Computed values

Compound; System; Functional; Remark; Result
H interstitial in amorphous In-Sn-Zn-O (In:Sn:Zn = 1:1:1); model 2 (150 atoms/cell); HSE06 + transition-state theory with r²SCAN prefactors; "a learned potential made the glass; the activation energy is too high, to judge by measurements on In-Ga-Zn oxides"; "activation energy of the defect's diffusivity (charge +1, 100 to 400 °C) 1.28 eV; log10 of the diffusivity's Arrhenius prefactor in cm²/s (charge +1, 100 to 400 °C) -2.6"
amorphous indium hafnium oxide (In:Hf = 5:1 in atomic ratio) with interstitial hydrogen; model 2 (155 atoms/cell); HSE06 + transition-state theory with r²SCAN prefactors; "a learned potential made the glass; the activation energy is too high, to judge by measurements on In-Ga-Zn oxides"; "activation energy of the defect's diffusivity (charge +1, 100 to 400 °C) 1.13 eV; log10 of the diffusivity's Arrhenius prefactor in cm²/s (charge +1, 100 to 400 °C) -1.4"
interstitial H in amorphous In2O3 (in cells of 150 atoms); model 4 (150 atoms/cell); HISS + transition-state theory with r²SCAN prefactors; "a learned potential made the glass; the activation energy is too high, to judge by measurements on In-Ga-Zn oxides"; "activation energy of the defect's diffusivity (charge +1, 100 to 400 °C) 1.41 eV; log10 of the diffusivity's Arrhenius prefactor in cm²/s (charge +1, 100 to 400 °C) -0.5"
hydrogen interstitial in low-density a-InGaZnO4 with a density of 5.24 g cm⁻³; model 8 (168 atoms/cell); DD-PBE0 + transition-state theory with r²SCAN prefactors; "a learned potential made the glass; the activation energy is too high, to judge by measurements"; activation energy of the defect's diffusivity (charge +1, 100 to 400 °C) 1.34 eV